Task: estimate the DFT-PBE result for WMoSi4(1 0 1) surface (P4/mmm) (d_slab = 5.9 Å).
Answer: DOS near E_F (about ±0.2 eV) 0.627 states/eV per atom